DFT results

Compound & Symmetry & System & Functional & Remark & Calculated Eg^dir [eV] & lab value \\
\hline
ordered AlP0.75As0.25 & I-42m & -0.5% biaxial strain in the (001) plane & LDA & - & 1.448 & - \\
Ge1 S2 Sb2 Te2 & - & ultrathin sheet & HSE06@PBE & doubtful: the step to a band edge, which was taken from another method's bands, may not hold here & 0.425 & - \\
Pb4SeTe3 & R-3m & - & PBEsol0 & - & 1.399 & - \\
Ca3WO6 & R-3 & - & HSE06@PBE & - & 5.220 & - \\
WO3 & P4/nmm & +2% uniaxial strain along [110] & GW (G0W0 from PBE) & - & 1.062 & unstrained WO3 (P21/c): smallest direct gap 3.5 eV (direct optical gap, photoelectrochemical) \\
spinel Y2CdS4 & Fd-3m & - & PBE0 & - & 2.844 & - \\
chalcopyrite BeSnAs2 & I-42d & +0.5% uniaxial strain along [110] & PBE0@PBE & - & 1.994 & - \\
Hf1 S1 Se1 & - & ultrathin sheet & HSE06@PBE & - & 1.687 & - \\